Relaxed structures from a DFT study of an O vacancy near the interface of orthorhombic Hf0.5Zr0.5O2(100) on amorphous Al2O3

They can include metastable forms and reference structures, such as a clean host or a free molecule. Learned potentials proposed many of the starting structures, and made any amorphous part.

A periodic cell (Al108Hf50O361Zr50, charge -1, net moment 1 μB), relaxed in HSE06:
569
Lattice="11.3553 11.343 0 -11.2586 11.343 0 0 0 24.4208" pbc="T T T"
O -7.691 8.178 0.119
O 3.625 8.175 0.131
O -3.766 8.669 0.099
O 7.542 8.674 0.106
O -6.826 10.781 0.095
O 4.48 10.779 0.096
O -5.055 12.947 0.109
O 6.252 12.947 0.097
O -4.148 15.311 0.075
O 7.161 15.316 0.058
O 1.384 3.401 0.171
O -2.675 6.107 0.173
O 1.432 14.735 0.169
O 4.749 15.841 0.229
O -2.628 17.449 0.175
O -6.552 15.847 0.255
O -1.229 10.068 0.396
O 10.079 10.073 0.39
O -0.169 6.462 0.515
O -9.497 10.998 0.516
O 1.809 10.991 0.517
O -2.294 13.528 0.482
O 9.014 13.532 0.479
O -0.12 17.8 0.509
Zr -4.901 11.121 0.956
Zr 6.409 11.121 0.953
Zr 4.15 6.393 1.079
Zr -9.347 12.992 1.139
Zr 1.96 12.981 1.137
Zr 4.195 17.731 1.057
Zr -2.437 4.254 1.154
Zr -2.386 15.598 1.154
Zr -0.156 19.653 1.228
Zr -0.191 8.308 1.252
Hf 1.08 5.075 1.43
Hf 1.128 16.409 1.42
Hf -3.749 7.218 1.507
Hf -8.061 9.739 1.466
Hf 3.25 9.736 1.475
Hf -5.719 14.392 1.488
Hf 5.587 14.394 1.466
Hf -3.701 18.568 1.519
Hf -1.391 11.96 1.553
Hf 9.915 11.965 1.553
O -7.481 13.185 1.809
O 3.826 13.182 1.799
O 8.153 10.975 1.95
O -3.154 10.963 1.961
O -0.657 4.064 2.078
O 1.55 8.62 2.089
O -0.609 15.397 2.079
O 1.584 19.963 2.072
O -5.38 6.196 2.237
O 5.911 6.242 2.304
O -1.861 7.935 2.419
O -1.81 19.275 2.4
O 0.417 1.153 2.487
O 2.799 5.661 2.536
O -6.221 10.227 2.466
O 5.087 10.23 2.466
O 0.462 12.491 2.485
O 2.848 16.993 2.518
O -3.947 14.766 2.578
O 7.354 14.772 2.56
O -7.453 8.013 2.738
O -5.207 12.573 2.715
O 6.102 12.578 2.706
O 1.623 3.418 2.791
O -2.941 5.68 2.799
O 3.869 8.009 2.76
O 1.671 14.754 2.792
O -2.891 17.02 2.796
O -0.753 10.298 2.877
O -0.713 21.652 2.878
O 0.378 6.447 3.086
O -4.208 8.558 3.099
O 7.105 8.575 3.094
O -8.658 10.958 3.115
O 2.649 10.971 3.11
O 0.435 17.769 3.081
O -1.862 13.122 3.206
O 9.447 13.143 3.196
O -6.371 15.326 3.23
O 4.93 15.308 3.214
Zr -2.513 9.661 3.713
Zr 8.792 9.662 3.724
Zr -6.914 11.989 3.738
Zr 4.401 11.987 3.726
Zr -0.156 2.9 3.783
Zr 2.135 7.429 3.825
Zr -0.113 14.237 3.785
Zr 2.16 18.78 3.789
Zr -4.714 5.141 3.865
Zr -4.644 16.482 3.881
Hf 3.068 4.103 4.138
Hf -1.416 6.375 4.08
Hf -5.976 8.659 4.093
Hf 5.339 8.655 4.118
Hf -10.504 10.9 4.103
Hf 0.808 10.898 4.104
Hf -3.695 13.188 4.089
Hf 7.615 13.207 4.075
Hf 3.123 15.433 4.116
Hf -1.363 17.715 4.078
O -3.575 11.125 4.635
O 7.761 11.163 4.625
O -8.081 13.368 4.622
O 3.244 13.376 4.629
O -1.289 4.351 4.663
O -5.847 6.627 4.71
O 0.975 8.872 4.667
O -1.233 15.682 4.673
O 1.015 20.214 4.651
O 5.607 6.648 4.864
O -1.991 19.452 5.045
O 0.154 1.287 5.12
O 2.379 5.828 5.129
O -2.089 8.11 5.085
O -6.61 10.401 5.118
O 4.71 10.403 5.105
O 0.208 12.627 5.12
O 2.472 17.175 5.119
O -4.302 14.885 5.194
O 6.993 14.894 5.184
O 1.311 3.545 5.416
O -3.203 5.84 5.385
O -7.739 8.128 5.385
O 3.613 8.114 5.392
O -0.92 10.371 5.445
O -5.443 12.66 5.38
O 5.865 12.659 5.371
O 1.372 14.891 5.416
O -3.12 17.183 5.382
O -0.869 21.719 5.45
O -0.178 6.582 5.812
O -4.675 8.872 5.801
O 6.715 8.944 5.762
O -9.206 11.098 5.83
O 2.113 11.098 5.823
O -2.4 13.381 5.825
O 8.911 13.398 5.819
O 4.404 15.653 5.839
O -0.104 17.918 5.798
O -6.953 15.618 5.851
Zr -2.547 4.096 6.416
Zr -0.3 8.631 6.409
Zr -4.805 10.92 6.398
Zr 6.527 10.928 6.386
Zr -9.294 13.134 6.407
Zr 2.008 13.125 6.407
Zr -2.527 15.444 6.422
Zr 4.276 17.711 6.409
Zr -0.264 19.967 6.4
Zr 4.389 6.328 6.542
Hf 0.998 5.158 6.724
Hf -3.549 7.43 6.714
Hf -8.056 9.697 6.745
Hf 3.258 9.673 6.729
Hf -1.281 11.96 6.728
Hf 10.036 11.973 6.718
Hf 5.544 14.227 6.748
Hf 1.007 16.485 6.728
Hf -3.586 18.759 6.72
Hf -5.744 14.268 6.761
O -0.721 4.006 7.306
O -5.23 6.275 7.261
O 1.514 8.611 7.311
O -2.997 10.831 7.316
O 8.327 10.874 7.322
O -7.473 13.067 7.303
O 3.833 13.081 7.306
O -0.696 15.355 7.321
O 1.58 19.932 7.3
O 0.46 1.119 7.73
O 0.508 12.458 7.723
O 2.777 17.011 7.704
O -1.741 19.287 7.743
O 2.75 5.66 7.753
O -1.787 7.961 7.763
O -6.261 10.205 7.794
O 5.054 10.196 7.761
O -3.942 14.7 7.807
O 7.314 14.762 7.758
O -2.861 5.681 7.993
O -7.413 7.956 8.009
O 3.83 7.978 8.04
O -0.667 10.209 8.041
O -5.117 12.49 8.043
O 6.189 12.5 8.04
O -2.874 17.047 7.979
O -0.601 21.547 8.031
O 1.609 3.394 8.055
O 1.651 14.736 8.061
O 0.377 6.305 8.444
O 7.22 8.563 8.447
O 0.427 17.644 8.45
O -4.138 8.525 8.457
O -8.614 10.815 8.497
O 2.695 10.825 8.488
O -1.834 13.09 8.496
O 9.462 13.132 8.48
O -6.364 15.287 8.524
O 4.954 15.339 8.488
Zr -0.194 2.87 9.044
Zr -4.678 5.16 9.014
Zr 2.107 7.378 9.027
Zr -6.87 11.933 9.038
Zr 4.439 11.905 9.043
Zr -4.655 16.477 8.987
Zr 2.165 18.724 9.006
Zr -2.459 9.716 9.082
Zr 8.87 9.723 9.066
Zr -0.154 14.204 9.052
Hf 5.409 8.52 9.322
Hf -10.474 10.819 9.298
Hf 0.834 10.813 9.291
Hf -1.394 17.742 9.333
Hf 3.084 4.011 9.377
Hf -1.422 6.394 9.352
Hf -5.922 8.576 9.406
Hf -3.647 13.193 9.422
Hf 7.662 13.191 9.415
Hf 3.152 15.34 9.365
O -5.921 6.537 9.836
O 5.343 6.501 9.775
O 0.94 8.82 9.934
O -8.064 13.307 9.943
O 3.266 13.308 9.946
O 1.001 20.158 9.926
O -1.224 4.375 10.001
O -3.584 11.165 9.986
O 7.743 11.176 9.981
O -1.188 15.713 9.991
O 2.507 17.072 10.238
O 0.206 1.195 10.299
O 2.422 5.729 10.272
O 0.267 12.532 10.294
O 7.083 14.931 10.343
O -2.004 8.12 10.419
O -4.241 14.919 10.373
O -1.944 19.465 10.408
O -3.235 5.884 10.55
O -6.56 10.331 10.512
O 4.755 10.316 10.481
O -3.183 17.231 10.541
O -0.993 10.438 10.638
O 10.328 10.434 10.633
O 1.311 3.477 10.724
O 3.525 8.042 10.68
O -7.774 8.057 10.671
O -5.517 12.682 10.715
O 5.799 12.681 10.71
O 1.363 14.821 10.722
O -4.526 8.894 11.015
O 6.787 8.882 10.986
O -0.181 6.621 11.179
O -9.189 10.924 11.199
O 2.129 10.925 11.192
O -2.347 13.372 11.164
O 8.953 13.374 11.162
O -6.906 15.583 11.238
O 4.418 15.577 11.229
O -0.129 17.961 11.165
Zr -9.378 12.9 11.531
Zr 1.93 12.899 11.526
Zr 4.089 6.276 11.648
Zr -2.636 15.511 11.647
Zr 4.153 17.616 11.638
Zr -0.191 20.097 11.644
Zr -2.677 4.158 11.652
Zr -0.246 8.761 11.653
Zr 6.517 10.838 11.675
Zr -4.792 10.858 11.699
Hf 0.804 5.062 11.884
Hf 0.847 16.403 11.878
Hf -3.381 18.762 11.946
Hf -3.432 7.415 11.963
Hf -7.915 9.538 12.116
Hf 3.402 9.532 12.099
Hf -1.248 11.957 12.175
Hf 10.061 11.955 12.168
Hf -5.919 14.081 12.204
Hf 5.378 14.061 12.211
O -5.404 6.838 12.347
O 5.899 6.841 12.321
O -0.852 4.131 12.655
O -2.865 10.684 12.715
O 8.444 10.678 12.702
O -0.803 15.476 12.652
O 2.398 17.275 12.73
O 2.348 5.928 12.75
O 1.504 8.537 12.795
O -7.839 13.331 12.759
O 3.464 13.325 12.764
O 1.555 19.881 12.793
O 0.385 1.645 12.927
O 0.437 12.991 12.923
O -4.156 14.726 12.969
O 7.146 14.72 12.959
O -2.992 5.706 13.1
O -1.631 8.088 13.133
O -0.184 10.357 13.116
O -2.944 17.053 13.094
O -1.577 19.429 13.123
O -0.14 21.697 13.113
O -6.104 9.792 13.193
O 5.21 9.777 13.173
O 6.15 12.238 13.197
O -5.152 12.254 13.209
O -7.491 7.704 13.438
O 3.816 7.7 13.442
O -3.919 8.254 13.835
O 7.393 8.253 13.821
O -1.878 1.979 13.903
Al -0.34 2.986 13.941
O 1.365 3.873 13.922
Al -5.68 7.803 13.894
Al 5.631 7.806 13.879
O -8.436 10.44 13.904
O 2.879 10.434 13.896
O -1.825 13.321 13.909
Al -0.291 14.332 13.939
O 1.414 15.219 13.918
Al 2.157 18.508 14.048
Al 2.107 7.168 14.056
Al -2.635 9.508 14.081
Al 8.678 9.506 14.069
O 4.455 15.148 14.143
O -6.85 15.152 14.146
Al 2.893 2.904 14.191
Al 1.209 9.914 14.191
Al 2.937 14.248 14.191
Al 1.248 21.257 14.194
Al -3.336 14.071 14.362
Al 7.967 14.071 14.357
O 0.309 6.38 14.482
O 0.36 17.722 14.472
Al -3.626 5.744 14.745
Al -1.132 7.361 14.743
Al -3.577 17.088 14.739
Al -1.082 18.701 14.733
O -5.378 6.083 14.799
O 5.931 6.087 14.787
Al -4.857 11.669 14.837
Al 6.452 11.662 14.826
Al -7.09 9.946 15.007
Al 4.218 9.939 15.003
Al 4.475 5.182 15.205
Al 4.52 16.52 15.204
O 1.583 8.43 15.296
O -3.528 10.547 15.27
O 7.785 10.545 15.26
O 1.633 19.771 15.292
O -3.216 4.141 15.412
Al 0.962 4.967 15.406
O 2.755 5.822 15.369
O -1.274 9.056 15.406
O -3.165 15.487 15.412
Al 1.012 16.312 15.403
O 2.803 17.163 15.36
O -1.222 20.396 15.399
O -6.033 8.524 15.497
O 5.283 8.524 15.488
O -4.25 13.147 15.493
O 7.053 13.142 15.485
O -8.906 13.431 15.548
O -0.505 3.874 15.588
O -10.529 10.972 15.64
O 0.782 10.973 15.639
O 2.398 13.438 15.553
O -0.455 15.22 15.586
O -2.389 6.604 15.736
O -2.338 17.946 15.731
O -6.237 11.317 15.808
O 5.073 11.311 15.801
O -8.062 9.932 16.53
O 3.248 9.927 16.528
Al -9.595 12.238 16.509
Al 1.713 12.24 16.509
Al -0.286 9.962 16.587
Al -0.241 21.301 16.586
Al -1.941 3.991 16.654
Al -1.891 15.338 16.653
O 4.448 4.906 16.96
Al 6.127 8.149 16.995
Al -5.184 8.15 17.002
Al 2.211 8.64 16.954
Al -3.091 10.304 16.963
Al 8.216 10.304 16.955
O 4.49 16.244 16.958
Al 2.259 19.983 16.951
O 1.162 5.229 17.229
Al -3.926 13.333 17.188
Al 7.377 13.328 17.181
O 1.209 16.576 17.226
O -2.227 2.327 17.27
O -3.449 8.631 17.335
O 7.861 8.63 17.329
O -2.175 13.675 17.27
O -4.659 6.463 17.436
O -1.486 10.905 17.443
O 9.819 10.903 17.44
O -4.606 17.806 17.432
Al 2.917 5.664 17.479
Al -6.962 10.999 17.495
Al 4.347 10.995 17.49
Al 2.964 17.006 17.481
Al -2.751 6.879 17.677
Al -2.701 18.222 17.67
O 0.475 1.384 17.752
O 3.082 7.382 17.782
O 0.716 9.167 17.815
O -3.944 11.642 17.764
O 7.358 11.638 17.758
O 0.526 12.725 17.753
O 3.131 18.725 17.78
O 0.763 20.508 17.813
O -5.959 9.42 17.936
O 5.349 9.413 17.931
O -8.471 11.97 17.858
O 2.838 11.967 17.856
O -4.806 14.576 17.878
O 6.496 14.572 17.871
Al -5.317 16.207 17.917
Al 5.987 16.204 17.91
O -2.32 5.078 17.989
O -2.27 16.423 17.99
Al -1.192 1.204 18.192
Al -1.142 12.55 18.191
O -0.98 7.149 18.266
O -0.934 18.494 18.267
Al 0.21 5.849 18.601
Al 0.256 17.192 18.6
O 5.108 11.643 19
O -6.197 11.657 18.998
Al -9.617 12.421 19.176
Al 1.691 12.417 19.177
O 3.1 5.341 19.306
Al 0.041 8.336 19.313
O 3.146 16.683 19.304
Al 0.089 19.678 19.312
O 1.208 6.995 19.496
Al 6.935 11.445 19.471
Al -4.374 11.451 19.474
O 1.255 18.338 19.494
Al -6.314 9.211 19.619
Al 4.992 9.211 19.615
O -3.326 6.804 19.726
O -5.398 16.281 19.685
O 5.906 16.278 19.677
O -3.283 18.146 19.735
O -1.13 2.095 19.766
O 1.665 2.834 19.755
O -0.464 4.721 19.774
Al 3.049 7.239 19.768
O -8.09 9.195 19.845
O 3.216 9.194 19.844
O -1.083 13.436 19.767
O 1.712 14.174 19.754
O -0.416 16.064 19.775
Al 3.097 18.582 19.766
O -6.32 7.473 19.871
O 4.986 7.474 19.878
Al -2.272 5.134 19.961
O -10.783 11.183 19.986
O 0.524 11.181 19.989
Al -2.225 16.479 19.964
O -1.476 8.901 20.144
O -2.516 11.501 20.063
O 8.794 11.501 20.052
O -1.428 20.243 20.147
O -3.193 3.694 20.316
Al 3.038 3.88 20.255
Al -5.001 6.457 20.347
O 4.486 14.176 20.341
O -3.143 15.038 20.323
Al 3.086 15.219 20.251
Al 0.066 3.184 20.409
Al 6.302 6.458 20.362
O -4.915 10.024 20.366
O 6.396 10.017 20.365
Al -6.819 12.423 20.448
Al 4.488 12.418 20.446
O -4.468 12.979 20.367
O 6.839 12.976 20.36
O -6.82 14.181 20.351
Al 0.114 14.526 20.409
O -8.498 11.88 20.507
O 2.809 11.877 20.508
Al -4.991 14.726 20.501
Al 6.314 14.723 20.489
Al -2.677 13.306 20.645
Al 8.63 13.307 20.639
Al -1.07 10.591 20.672
Al 10.238 10.592 20.669
Al -9.253 10.237 20.752
Al 2.053 10.233 20.755
O 0.823 8.935 20.981
O 0.872 20.281 20.976
Al -2.399 7.696 21.154
Al -2.354 19.039 21.154
O -1.986 5.989 21.569
O -1.94 17.333 21.573
O 3.034 7.171 21.821
O 3.083 18.514 21.812
O 2.496 4.296 21.945
O 2.542 15.636 21.94
O -3.568 8.714 22.036
O 7.736 8.707 22.042
O -6.268 11.644 21.973
O 5.039 11.637 21.97
O 0.198 2.754 22.121
O -4.889 6.258 22.083
Al -4.997 10.301 22.12
Al 6.311 10.293 22.119
O 0.246 14.095 22.121
O -4.855 17.601 22.102
O -5.023 14.87 22.31
O 6.28 14.869 22.297
Al 0.269 8.113 22.421
O -8.525 10.094 22.421
O 2.782 10.089 22.424
O -1.017 10.559 22.425
O 10.289 10.563 22.42
O -2.531 13.407 22.411
O 8.776 13.408 22.405
O 0.513 17.702 22.446
Al 0.315 19.459 22.415
O 0.467 6.355 22.454
O -6.013 8.891 22.564
O 5.296 8.886 22.576
Al 2.125 5.903 22.663
Al 2.17 17.246 22.651
Al 3.592 8.549 22.821
Al -7.716 8.551 22.812
Al 1.771 2.98 22.922
O -1.445 7.983 22.893
Al 1.821 14.319 22.919
O -1.396 19.329 22.901
Al -4.713 7.782 23.116
Al 6.595 7.78 23.133
Al -7.63 11.484 23.113
Al 3.679 11.48 23.112
Al -1.247 6 23.3
Al -1.2 17.344 23.302
Al -1.134 2.47 23.424
Al -2.466 9.577 23.417
Al 8.84 9.58 23.417
O -3.892 10.864 23.407
O 7.417 10.863 23.401
O -8.541 12.947 23.391
O 2.765 12.941 23.387
Al -3.958 13.844 23.424
Al -1.083 13.81 23.426
Al 7.346 13.848 23.411
Al -5.202 16.329 23.434
Al 6.103 16.331 23.416
O -1.273 4.225 23.782
O 0.807 8.932 23.848
Al 0.236 10.671 23.835
O -1.224 15.566 23.784
O 0.857 20.283 23.837
Al 0.285 22.021 23.83
O -0.179 1.096 24.236
O -0.131 12.435 24.238
O -5.385 6.687 24.338
O 2.43 5.834 24.389
O 5.939 6.682 24.37
O 2.473 17.172 24.376
